- calcium ethanedioate (CaC2O4) (space group Pmna, orthorhombic), point defect Cl_O, Wyckoff position 4h (0, 0.47, 0.18): r2SCAN with HSE06 band edges acceptor level (0/-1) below E_c 0.11 eV
- Ba5Si2N6 (space group P2_12_12_1, orthorhombic), point defect N_i: r2SCAN with HSE06 band edges transition level (-1/-3) below E_c 0.34 eV
- BaZrO3 (space group R-3c), interstitial Zr: r2SCAN with HSE06 band edges acceptor level (0/-1) below E_c 0.38 eV, double acceptor level (-1/-2) below E_c 0.23 eV
- magnesium palladium platinum oxide MgPd2PtO6 (space group Cmmm, orthorhombic), point defect Pt_Mg: r2SCAN with HSE06 band edges donor level (+1/0) below E_c 0.04 eV
- Ba2VN3 (space group Cmce), interstitial H: DD-RSH-CAM donor level (+1/0) below E_c 0.75 eV, acceptor level (0/-1) above E_v 2.25 eV, acceptor level (0/-1) below E_c 0.59 eV
- BaAl2(P2O7)2 (space group P-1, triclinic), point defect Ti_Al: r2SCAN with HSE06 band edges double acceptor level (-1/-2) below E_c 0.41 eV
- Bi3InMo2O12 (space group C2/c), O vacancy, site 8f at 0.1 0.04 0.72: HSE (remark: further charges may be stable) transition level (+2/0) below E_c 0.78 eV
- wurtzite aluminium nitride (space group P6_3mc, hexagonal), point defect Ti_Al: DD-RSH-CAM donor level (+1/0) below E_c 2.53 eV, acceptor level (0/-1) below E_c 0.94 eV
- pre-perovskite lead titanium oxide (space group I4/m, tetragonal), point defect Ti_Pb: DD-RSH-CAM (remark: further charges may be stable) double donor level (+2/+1) below E_c 1.52 eV
- Rb3Pr3P4S16 (space group P-1, triclinic), point defect Zr_Pr, 2i site at (0.27, 0.98, 0.53): DD-RSH-CAM (remark: 4f levels left out) acceptor level (0/-1) below E_c 0.37 eV
- diamond cubic elemental silicon (space group Fd-3m, cubic), point defect Si_i: r2SCAN with HSE06 band edges acceptor level (0/-1) below E_c 0.11 eV
- double perovskite Ba2MgWO6 (space group Fm-3m), O vacancy: r2SCAN with HSE06 band edges (remark: further charges may be stable) donor level (+1/0) below E_c 0.49 eV